First-principles data

Task: estimate the HSE06 result for Cd₄PbSe₅ (Imm2) (under uniaxial strain of -4.5% in the [001] direction, other dimensions fixed).
Answer: computed E_gap 2.01 eV

Q: What does HSE06 give for AgGaSTe (Ima2) (at 4.5 GPa)?
A: The computed E_gap is 1.30 eV.

Task: estimate the GW (G0W0@r2SCAN) result for C38H22 (P21/c).
Answer: computed E_gap 2.56 eV

Q: What does r²SCAN give for CsCl-type AlIr (uniaxial [110] strain of +2%)?
A: The computed E_gap is 0.00 eV.

Task: estimate the HSE06 result for Ir₂Ti (Pnma).
Answer: computed E_gap 0.00 eV

Q: What does r²SCAN give for HfNi₂Si₂Ti (R3m)?
A: The computed E_gap is 0.83 eV.

Q: What does HSE06+D3 give for F₂O₆P₂Si (P3̄)?
A: The computed E_gap is 8.56 eV.

Q: What does HSE06 give for AuCaGaLa (F4̄3m)?
A: The computed E_gap is 0.00 eV.

Task: estimate the BLYP result for N₃Ti₂Zr (I4/mmm) (uniaxial [110] strain of -0.75%).
Answer: computed E_gap 0.00 eV

Q: What does DD-r2SCANH give for Ba₃O₆W (Fm3̄m)?
A: The computed E_gap is 4.88 eV.

Task: estimate the HSE06+D3 result for C₇H₃ClN₂O₂ (P1̄) (uniaxial [010] strain of -1.6%).
Answer: computed E_gap 3.90 eV

Q: What does r2SCAN+rVV10 give for Ge₂NiPtSi₂Zr₄ (Cm)?
A: The computed E_gap is 0.00 eV.

Q: What does HSE06 give for Ge₃Sc₂Se₃Te₃ (R3m) (P = 4 GPa)?
A: The computed E_gap is 0.00 eV.

Task: estimate the TM result for Hf₃Se₇TeTi (P3m1).
Answer: computed E_gap 0.00 eV

Q: What does evGW@r2SCAN give for Mo₂ReTe₈V (Imm2) (under biaxial strain of +1% in the (010) plane)?
A: The computed E_gap is 0.80 eV.

Task: estimate the HSE06 result for GeSi₆Sn (I4̄) ((100)-plane biaxial strain: +2.4%, cell clamped out of plane).
Answer: computed E_gap 0.96 eV

Task: estimate the HSE06 result for LaRh₄Si₄Sm (Cmmm) (under biaxial strain of -1% in the (010) plane).
Answer: computed E_gap 0.00 eV

Q: What does HSE06 give for Cd₃Mg₃S₄Se₂ (P3m1) (at the lattice parameters of Mg₃Zn₃S₄Se₂)?
A: The computed E_gap is 2.66 eV.

Q: What does r2SCAN+D3(BJ) give for NiPt₃S₈ (R3̄m) (under biaxial strain of +1.6% in the (101̄0) plane)?
A: The computed E_gap is 0.31 eV.

Q: What does HSE03 give for C₁₂H₃₂N₂S₉ (C2)?
A: The computed E_gap is 2.92 eV.

Task: estimate the HISS result for Al₅Co₄Ta (P4/mmm) ((001)-plane biaxial strain: +1%, cell clamped out of plane).
Answer: computed E_gap 0.00 eV

Q: What does HSEsol give for Sr2In6Si (P-3m1)?
A: The computed E_gap is 0.00 eV.

Task: estimate the N12-SX result for Ca₂GaIr₄Si₃ (P4̄m2).
Answer: computed E_gap 0.00 eV

Q: What does GGA-PBEsol give for As₄In₅Sb (R3̄m)?
A: The computed E_gap is 0.00 eV.

Q: What does rSCAN give for BaSrZr2O6 (Imm2) (+2% uniaxial strain along [100], other dimensions held)?
A: The computed E_gap is 3.91 eV.

Q: What does r2SCAN+D3(BJ) give for Nb₃O₁₀V (Pm)?
A: The computed E_gap is 2.18 eV.

Task: estimate the PBE0 result for gamma-H₂Mg (Pbcn) (under uniaxial strain of +1.6% in the [010] direction, other dimensions fixed).
Answer: computed E_gap 5.54 eV

Q: What does MS2 give for AsW (P6₃/mmc)?
A: The computed E_gap is 0.00 eV.

Task: estimate the HSE06 result for NaLaZr2O6 (R3) (-2.25% uniaxial strain along [1-100]).
Answer: computed E_gap 5.52 eV

Q: What does HSE06+D3(BJ) give for NbS₄Ta (P2/m)?
A: The computed E_gap is 0.00 eV.

Q: What does r²SCAN give for InIrO₆Sr₂ (C2/m) (under biaxial strain of -0.75% in the (001) plane)?
A: The computed E_gap is 0.00 eV.

Q: What does B3PW91 give for Br₄Cs₂F₂Pb (C2/m) (at the lattice parameters of Cs₂SnF₂Br₄)?
A: The computed E_gap is 2.75 eV.